Calculated properties

[LDA] ML SnTe (structure type: SnS), +4% in-plane biaxial strain, no polar off-centering, same unit cell as the polar structure (remark: not checked against measurements): energy relative to the polar phase = 19.26 meV per 4-atom cell
[r2SCAN+rVV10] ML GeSe (structure type: SnS), at +2% biaxial strain, in a form with the polar displacement turned along the zigzag axis, on the polar form's lattice (remark: not checked against measurements): energy relative to the polar phase = 605.82 meV per 4-atom cell
[LDA] ML GeS (structure type: SnS), -1% in-plane biaxial strain, no polar off-centering, same unit cell as the polar structure (remark: not checked against measurements): energy relative to the polar phase = 62.98 meV per 4-atom cell